1. amorphous In-Ga-Zn oxide (In:Ga:Zn = 1:1:2), O atom (bonded to 4 Zn; 3.70 Å from the defect) at an O vacancy with one H 3.7 Å away (charge -1; as H on metal; the missing O was bonded to 2 Ga and 1 Zn; the metals nearest to the vacant site are Zn at 1.4 Å, In at 1.9 Å, Zn at 2.3 Å, Ga at 3.0 Å and Zn at 3.3 Å): LAK on r2SCAN geometries (remark: such values missed their lab check; a learned potential made the glass; metals trap two of the electrons, and in HSE06 such forms are almost never as stable as charge +1) ¹⁷O C_Q 1.10 MHz
2. the reaction SiFCH3* → SiCH3* + F* on Si-terminated HfSi(210) (axes b < c < a): r2SCAN+rVV10//rev-vdW-DF2 (remark: not checked against measurements) ΔEr (each adsorbed species calculated separately) 0.13 eV
3. 4H-SiC, complex formed by substitutional oxygen on the carbon site and substitutional gallium on the silicon site, 4H polytype, charge -1, on the C site with 4 Si at 1.89 Å and the Si site with 4 C at 1.89 to 1.90 Å, atom: O with 2 Si at 1.67 to 1.68 Å and 1 Ga at 2.25 Å, part of the defect: HSE06 ΔSCF on r2SCAN geometries (remark: such values missed their lab check) O 1s XPS chemical shift vs. O on the C site (q = +2) -3.25 eV
4. amorphous Ga2O3 (a-Ga2O3), Ga atom (bonded to 4 O; 2.75 Å from the defect) at an O vacancy (charge +2; the missing O was bonded to 3 Ga; nearest metals Ga at 1.9 Å, Ga at 2.4 Å, Ga at 2.7 Å, Ga at 3.0 Å and Ga at 3.2 Å): r2SCAN meta-GGA (remark: not checked against measurements; a learned potential made the glass; without the cell's charged background, about 0.2 eV higher per unit of positive charge; with the core hole its sign may differ) initial-state gallium 1s core-electron binding energy minus its mean value in the film without defects 0.45 eV, initial-state Ga 1s core-level binding energy shift relative to the same atom in the defect-free structure 0.19 eV
5. TiAl2 (Cmmm, #65), complex formed by a vacancy on the aluminum sublattice and the oxygen interstitial, aluminum vacancy on 2b, setting with a < b: RPBE + defect scattering theory (remark: not checked against measurements) direction-averaged residual resistivity per atomic percent in the dilute limit 33.2 μΩ cm per at.%
6. an interstitial O2 molecule in amorphous Ga-Zn oxide (Ga:Zn = 2:1): HISS (remark: a learned potential made the glass; not checked against measurements, and a related check on crystals missed) (0/-2) transition level SD over void-adjacent sites 0.33 eV, (0/-1) transition level SD over void-adjacent sites 0.51 eV, (-1/-2) transition level SD over void-adjacent sites 0.37 eV
7. amorphous In-Ga oxide (In:Ga = 3:1), In atom (neighbours O at 2.08, 2.09, 2.11, 2.19 and 2.26 Å; nearest metal In at 3.16 Å; 2.41 Å from the defect) at interstitial H (charge +1; as a hydroxyl; nearest metals In at 2.4 Å, In at 2.4 Å, In at 2.8 Å, In at 2.9 Å and In at 2.9 Å): HSE06 on r2SCAN geometries (remark: such values missed their lab check, which had only other elements; a learned potential made the glass) C_Q(¹¹⁵In) -231 MHz, quadrupole asymmetry parameter η 0.48
8. Si-terminated bare CoSi2(111) surface (outermost trilayer Si-Co-Si), surface Co atom (bonded to 7 Si, and to I of the adsorbate; 0.5 Å below the adsorbate-free surface's top heavy atom; one of 2 alike) beside intact adsorbed HfI4, coverage = 0.91/nm2: r2SCAN ΔSCF on r2SCAN+rVV10 geometries (remark: its lab check passed, but had no case like this; its calibration, in a metal, may not carry over; at best metastable, as a reacted form is lower) Co 2p3/2 BE (vs. EF, one-point calibration to experiment) 778.30 eV
9. Al(111)/w-Al0.67Sc0.33N(0001)/Al(111) capacitor in short circuit, 8 cation planes thick, ordered alloy with zigzag chains of the rarer cation, fcc Al strained to fit the film, abrupt single-domain model, polarized from bottom to top, with one N moved from the film's outermost layer into the electrode at the bottom interface, one per 55 Å², neutral cell: r2SCAN+rVV10 (remark: not checked against measurements; an electrode reconstructed) minimum vacancy–scandium separation after structural relaxation 2.17 Å, minimum vacancy–nitrogen separation after structural relaxation 2.98 Å, minimum vacancy–aluminum separation after structural relaxation 1.77 Å, distance from the moved N to the nearest N (after relaxation) 2.93 Å, equilibrium distance from the moved N to the nearest Al 1.87 Å
10. zinc blende GaAs (F-43m, #216), substitutional platinum on the gallium site, charge -2, spin 1/2, about Cs symmetry, nucleus: Ga with 4 As at 2.44 to 2.48 Å, 4.02 Å from the atom with the most spin, mean of 2 alike: PBEsol on HSE06 geometries (remark: the isotropic part lacks core polarization) isotropic hyperfine parameter a(⁶⁹Ga) 47.7 MHz, b(⁶⁹Ga) (axial hf term, A∥ = a + 2b) 3.09 MHz
11. fluorite CeO2, boron interstitial, μ_B = 0 eV referenced to elemental B: r2SCAN with HSE06 band edges (remark: a lower state may be missing; not checked against measurements) E_form at the VBM (q = +3) -7.51 eV, formation energy with the Fermi level at midgap -2.07 eV
12. amorphous mixed oxide of indium, gallium and zinc in the atomic proportions 3:2:1, In atom (bonded to 5 O; to 6 O without the defect; 2.83 Å from the defect) at interstitial H (charge -1; as a hydroxyl; nearest metals In at 2.5 Å, In at 2.6 Å, Ga at 2.6 Å, In at 2.6 Å and In at 2.8 Å): r2SCAN meta-GGA (remark: such values missed their lab check, which had only other elements; a learned potential made the glass; it may ionize in a larger cell; metals trap two of the electrons, and in HSE06 such forms are almost never as stable as charge +1) C_Q(¹¹⁵In) -120 MHz, quadrupole asymmetry parameter η 0.78